Computed values

At the Meep, on r2SCAN+rVV10 level, Lu7Ni2Te2 [Imm2] shows a wire-grid PER at 248 nm of 30.5 dB and a pass-axis transmittance of the wire grid at 248 nm of 44 %. At the Meep, on r2SCAN+rVV10 level, As3Se4 [C2/m] shows a wire-grid PER at 248 nm of 13.9 dB and a pass-axis transmittance of the wire grid at 248 nm of 45 %. At the Meep, on r2SCAN with the gap of HSE06 level, orthorhombic perovskite neodymium cobaltate shows a wire-grid PER at 248 nm of 18.4 dB and a pass-axis transmittance of the wire grid at 248 nm of 53 %. According to Meep, on r2SCAN, SrCuBi [P63/mmc] has a wire-grid PER at 248 nm of 25.0 dB and a pass-axis transmittance of the wire grid at 248 nm of 44 %. At the Meep, on r2SCAN level, Ruddlesden-Popper distrontium iridium tetroxide shows a wire-grid PER at 248 nm of 13.3 dB and a pass-axis transmittance of the wire grid at 248 nm of 61 %. At the Meep, on r2SCAN level, Fe3Co7 [C2/m] shows a wire-grid PER at 248 nm of 18.4 dB and a pass-axis transmittance of the wire grid at 248 nm of 48 %. At the Meep, on r2SCAN level, BaPd2In2 [P4/nmm] shows a wire-grid PER at 248 nm of 14.9 dB and a pass-axis transmittance of the wire grid at 248 nm of 39 %. At the Meep, on PBEsol level, TiCu [P4/nmm] (gap: HSE06, wavelength: 248, period: 100, width: 30, height: 150) shows a wire-grid PER at 248 nm of 20.8 dB and a pass-axis transmittance of the wire grid at 248 nm of 48 %. At the Meep, on r2SCAN level, Sr3Cu4As4 [P-3m1] shows a wire-grid PER at 248 nm of 26.9 dB and a pass-axis transmittance of the wire grid at 248 nm of 44 %. At the Meep, on r2SCAN level, BaPd2O4 [I41/a] shows a wire-grid PER at 248 nm of 12.2 dB and a pass-axis transmittance of the wire grid at 248 nm of 50 %. According to Meep, on r2SCAN, Mg3OsO6 [R-3] has a wire-grid PER at 248 nm of 4.5 dB and a pass-axis transmittance of the wire grid at 248 nm of 64 %. At the Meep, on r2SCAN level, MnGa2 [P4/mmm] shows a wire-grid PER at 248 nm of 32.0 dB and a pass-axis transmittance of the wire grid at 248 nm of 49 %.